DFT results

Calculations on a 5-atom Co cluster on hydroxylated monoclinic HfO2(-111), with 2.3 terminal OH and 2.3 bridging OH per nm² (lowest form found, unreacted with the surface) with r2SCAN+rVV10 (remark: this method missed its lab check; rests on an intact structure that is metastable against reacting with the surface) yield an energy cost of dividing into two surface-bound clusters with 3 and 2 atoms of 1.33 eV.

With rev-vdW-DF2, we obtain for 5-atom Mn cluster on the clean buckled-dimer Si(100)-p(2×2) surface (most stable structure located, not reacted with the substrate) (remark: the same calculation in r2SCAN+rVV10 missed its lab check; an atom lies within the surface; includes a change of depth between the clusters; the flat form isn't level) an energy cost of dividing into two surface-bound clusters with 3 and 2 atoms of 0.71 eV.